Simulation summary

Formula, Symmetry, Method, "Near-Fermi-level density of states (DOS, window half-width ≈ 0.4 eV) [states/eV per atom]", Mixing enthalpy with respect to Immm Hf2AlSi2 and Immm Hf2AlGe2 [meV atom⁻¹]
ordered Hf2AlSi1.5Ge0.5, Cm, r²SCAN+SOC, 0.374, 4.179